DFT results

detailed balance with unit sticking on optB88-vdW//rev-vdW-DF2 gives PF₃ adsorbed on Si-terminated PtSi(011) (axes b < a < c) (remark: the same calculation in rev-vdW-DF2 missed its lab check on binding energies) a log₁₀ of the desorption rate coefficient in s⁻¹ at 200 °C of 12.7, a log₁₀ of the desorption rate coefficient in s⁻¹ at 300 °C of 13.3 and a log₁₀ of the desorption rate coefficient in s⁻¹ at 400 °C of 13.7.

r2SCAN-D4//ωB97X-D3(BJ) predicts that the gas-phase dissociative electron attachment e⁻ + La(iPr-fmd)2 → La(iPr-fmd) + iPr-fmd⁻ (iPr-fmd: N,N'-diisopropylformamidinato) (remark: not checked against measurements; a ground state's spin is unsure) has a thermochemical threshold E_th(0 K) of 2.96 eV.

harmonic transition-state theory on RPBE//rev-vdW-DF2 predicts that the elementary step CH₃N(CH₃)CHCN(CH₃)CH₃* + * → CH₃N(CH₂)CHCN(CH₃)CH₃* + H* on Co(0001) has a log10(k_1/s⁻¹), forward step, T = 200 °C of 3.1, a log10(k_1/s⁻¹), forward step, T = 300 °C of 4.9, a log10(k_1/s⁻¹), forward step, T = 400 °C of 6.1 and a common logarithm of the rate constant of the back reaction in s⁻¹ per site, at 300 °C and unit coverages of 4.6.

ωB97M-V//ωB97X-D3(BJ) gives the gas-phase fragmentation of the PBr anion to Br⁻ and neutral P (remark: not checked against measurements) a dissociation energy (T = 0 K) of 0.83 eV.

scalar-relativistic CCSD(T) predicts that an isolated neutral Mn–Hf atom pair (lowest state identified, spin-unrestricted SCF) (remark: unlike r2SCAN's) has a net number of unpaired spins at a separation of 0.4 Å of 1.

DD-PBE0 on HSE06 geometries predicts that nitrogen replacing oxygen in rutile SnO₂ (P4₂/mnm, tetragonal) (charge +1, spin 1, about Cs symmetry, nucleus: Sn with 6 O at 2.05 to 2.10 Å, 4.83 Å from the atom with the most spin) (remark: this charge is never the stable one; the isotropic part lacks core polarization) has an a_iso(¹¹⁹Sn) of 19.2 MHz and an anisotropic part (A∥ − a)/2 of the ¹¹⁹Sn hyperfine interaction of -0.50 MHz.

a collision-limit estimate on r2SCAN-D4//PBE0-D3(BJ) gives the gas-phase reaction [InH2Et]2 → 2 InH2Et (remark: not checked against measurements) a maximum possible log10 k∞ at 200 °C, k∞ in s⁻¹ of 7.4, a maximum possible log10 k∞ at 300 °C, k∞ in s⁻¹ of 9.6 and a maximum possible log10 k∞ at 400 °C, k∞ in s⁻¹ of 11.1.

HSE06 ΔSCF on r2SCAN+rVV10 geometries predicts that a C atom (in C5H5Ru; bonded to H, 2 C and Ru; one of 5 alike) of the adsorbed product of the step O-H* + RuCp2 → O-Ru(C5H5)* + CpH on SiO₂(101) (α-cristobalite, single SiOH: 4.9 nm⁻²) (θ = 0.61 nm⁻²) (remark: not checked against measurements; the product may have lower forms) has a core-level C 1s binding-energy shift (relative to C bonded to H, 2 C and Ru in gaseous RuCp2) of 0.56 eV.